Computed values

| Formula | Space group | Method | Remark | Mixing energy relative to SiSe2 and SiS2 in the Ibam structure [meV per atom] |
|---|---|---|---|---|
| SiSeS | Ima2 | RPBE+D3 | doubtful: it includes the strain energy of another functional's geometry | 4.401 |
| ordered SiSe0.5S1.5 | Cm | RPBE+D3 | doubtful: it includes the strain energy of another functional's geometry | 4.056 |
| ordered SiSe1.5S0.5 | Cm | RPBE+D3 | doubtful: it includes the strain energy of another functional's geometry | 3.986 |